Simulation summary

Au5Pt (P-62m, No. 189) by HSE12s => computed energy band gap 0.00 eV
C13H10N4Te5 (C2), +0.75% biaxial strain in the (010) plane by rVV10 (remark: doubtful) => average electron effective mass 3.32 m0
SrCa2Te3 (P-3m1, No. 164) by HSE06+BSE => reflectivity at 589 nm 23.16 %, refractive index n (λ = 589 nm) 2.856
CrRu4 (I4/m, No. 87) by MACE-MPA-0 (machine-learned potential) => lowest Γ-point phonon frequency excluding acoustic modes (imaginary reported as negative) 135.2 cm^-1
Sc2SeTe2 (R3m, No. 160), (0001)-plane biaxial strain: +2.4%, cell clamped out of plane by rev-vdW-DF2 => directional harmonic mean hole mass ⟨1/m_h*⟩⁻¹ 0.295 m0, strain energy 9.235 meV per atom, mean in-plane stress σ_∥ (positive = tensile) 2.214 GPa
Ba3SiAlSn2 (Imm2, No. 44) by r2SCAN+D3(BJ)-ATM+SOC => average DOS within approximately ±0.2 eV of the Fermi level 0.484 states/eV per atom
Ba2PdS (R-3m, No. 166) by r2SCAN (remark: doubtful) => directional harmonic mean hole mass ⟨1/m_h*⟩⁻¹ 0.477 m0
POI3 (Pmn21, No. 31), ε = +1.5% along [001], all other strain components zero by DD-RSH-CAM (remark: doubtful: the differences between the cells may be largely numerical noise or rounding) => computed lowest direct band-gap energy E_dir 4.540 eV
Na2PdBr6 (R-3, No. 148) by HSE06+D3(BJ) => ΔH_f -1.12 eV per atom
AgCuHgSiSe4 (I-4, No. 82) by PBEsol => V/N 23.6 A^3/atom
ordered PdCoSi0.75Ge0.25 (I4mm, No. 107) by r2SCAN (remark: without LO-TO splitting) => highest optical phonon frequency at Γ 427 cm^-1
In6N4PAs (P3m1, No. 156), -2% (0001) biaxial strain by r2SCAN => lattice constant a 3.665 Å, c lattice constant 19.05 Å, ρ_calc 6.374 g cm⁻³, mean nearest-neighbour distance 2.225 Å, minimum distance from P to its nearest neighbors 2.428 Å, longest center-to-vertex distance in the P coordination polyhedron 2.562 Å
ordered Sn0.5GeSi1.5N4 (Pm, No. 6) by MACE-MPA-0 (machine-learned potential) => bulk modulus B_0 169 GPa
YGe2TaO8 (I-4m2), +4.5% uniaxial strain along [001] by LAK (remark: doubtful) => directional harmonic mean hole mass ⟨1/m_h*⟩⁻¹ 1.003 m0
Sn4ZnSe2Te3 (R3m, No. 160) by GW (G0W0 from r2SCAN) => computed energy band gap 0.41 eV
Y8Ni (P-62m, No. 189) by WC => computed energy band gap 0.00 eV
LaAgAuGa2 (P4/nmm, No. 129) by r2SCAN+rVV10 => ΔH_f -0.56 eV per atom
SnHgS2 (P-3m1, No. 164) by r2SCAN => bulk modulus B_0 23 GPa
PtTaS2Se2 (C2/m, No. 12) by rev-vdW-DF2 => V/N 20.9 A^3/atom
SbAs5S3Se6 (Cm, No. 8), ε = +3% along [100], all other strain components zero by rev-vdW-DF2 => computed lowest direct band-gap energy E_dir 0.242 eV
SnGe3O8 (C2/m), -1% uniaxial strain along [100] by GLLB-SC => average electron effective mass 0.26 m0
RuFeNi4 (Pmmm, No. 47) by r2SCAN => net magnetization 0.88 μB/atom
Ba3ZnAs2O (P4/mmm, No. 123), under 1 GPa by PBEsol => strong-absorption onset (α = 10 μm⁻¹) 1.613 eV, reflectivity at 589 nm 26.74 %, refractive index n (λ = 589 nm) 2.969, 589 nm extinction coefficient 0.677, refractive index n (λ = 193 nm) 1.342, 193 nm extinction coefficient 1.665
SrRuNi3O8 (R-3m, No. 166) by r2SCAN => average DOS within approximately ±0.4 eV of the Fermi level 0.315 states/eV per atom, spin polarisation in the vicinity of the Fermi level 29.96 %, largest local magnetic moment (spin contribution) 1.926 μ_B
InGa2BSb4 (R3m, No. 160), under 1 GPa by HSE06 => V/N 27.1 A^3/atom
SnGeSe (P4/nmm, No. 129) by r2SCAN => V/N 23.9 A^3/atom
TiFeNiGa (F-43m, No. 216) by r2SCAN (remark: not the ground state) => computed energy band gap 0.00 eV
TaNbSn4 (I422), +4.5% biaxial strain in the (110) plane by r2SCAN => strain component in the direction normal to (110) -2.498 %
AgZnTe2 (I-42d) by PBEsol => average DOS within approximately ±0.2 eV of the Fermi level 0.625 states/eV per atom
copper(I) selenide (Cmcm, No. 63) by PBEsol => bulk modulus B_0 53 GPa
CdSc2CSn (P4/mmm, No. 123) by PBEsol => ΔH_f -0.40 eV per atom
AgCd2GaO4 (C2, No. 5) by PBEsol => reflectivity at 589 nm 14.46 %, refractive index n (λ = 589 nm) 2.064, 589 nm extinction coefficient 0.514, refractive index n (λ = 193 nm) 1.943, 193 nm extinction coefficient 0.782